## RuIrCu2Al2 in Fmm2
r2SCAN+SOC results
calculated E_gap: 0.00 eV

## In2TeSe in No. 156
r2SCAN+D3(BJ) results
calculated E_gap: 0.51 eV

## tetragonal PTO in No. 99, +2.25% shear, axes [110] and [001]
r2SCAN+SOC results
calculated E_gap: 2.14 eV

## α-Y2Si2O7 in P-1, +1% uniaxial strain along [001]
r²SCAN results
calculated E_gap: 5.48 eV

## TlInCuCl2Br2 in Cmcm
PBEsol+DMFT results
calculated E_gap: 0.00 eV

## AlGa4Co5 in No. 123, uniaxial strain ε = -0.75% along [110]
HSE results
calculated E_gap: 0.00 eV

## MnAu3 in Pm-3m
SCAN+rVV10 results
remark: not the ground state
calculated E_gap: 0.00 eV

## Ga2In4Se5S in No. 156, uniaxial strain ε = +1.2% along [1-100]
r2SCAN+D3(BJ) results
calculated E_gap: 0.78 eV

## IrHf2Si2 in No. 12, P = 6 GPa
r²SCAN results
calculated E_gap: 0.00 eV

## YCa2Te3 in No. 164
HISS results
calculated E_gap: 0.00 eV

## Na2Rb2TeSe in Imma
HSE results
calculated E_gap: 2.66 eV

## CuY2PSe2 in I-4m2
GGA-PBEsol results
calculated E_gap: 0.59 eV